P substituting for Si, plus added H, near the interface of the HfO2/SiO2 stack on Si0.75Ge0.25(001) strained to Si (2.1 Å into the Si0.75Ge0.25 from interface 1, the upper (001) face of Si0.75Ge0.25 against SiO2) was studied in DFT-HSE06 (remark: one site in one model; includes a wider rearrangement of the stack; not checked against measurements), where its passivation energy ΔE_pass w.r.t. molecular H2 at EF − E_VBM = Eg/2 in Si0.75Ge0.25 (< 0 if exothermic) equals -0.66 eV. Within HISS, Mg on Ga's site with added H near the interface of Si3N4 on the polar faces of Al0.25Ga0.75N (3.1 Å into the Al0.25Ga0.75N from interface 1, the metal face, (0001), of Al0.25Ga0.75N against Si3N4) (remark: one site in one model; its depth differs with its charge; not checked against measurements) is found to have a passivation energy ΔE_pass w.r.t. molecular H2 at EF − E_VBM = Eg/2 in Al0.25Ga0.75N (< 0 if exothermic) of -1.46 eV. N on C's site with added H near the interface of SiO2 on the polar faces of 4H-SiC (3.9 Å into the 4H-SiC from interface 1, the Si face, (0001), of 4H-SiC against SiO2) was studied in HISS (remark: one site in one model; the passivant doesn't stay bonded at the defect; not checked against measurements), where its passivation energy E_pass vs. H2 molecules at EF = Ev + Eg/2 of 4H-SiC (exothermic if negative) equals 1.78 eV. the near-interfacial C_Si defect with H incorporated in Si4O5N2-on-Si(001) (3.5 Å into the Si from interface 1) was studied in HISS (remark: one site in one model; not checked against measurements), where its passivation reaction energy referenced to molecular H2 (EF at Si mid-gap, negative = exothermic) equals -0.13 eV. an O vacancy with added 2 H near the interface of amorphous Al2O3 on monolayer WSe2 (1.7 Å into the amorphous Al2O3 from interface 1) was studied in HSE06+D3(BJ) (remark: one site in one model; not checked against measurements), where its E_pass with H2 molecules, EF at midgap of monolayer WSe2, negative means exothermic equals -0.48 eV.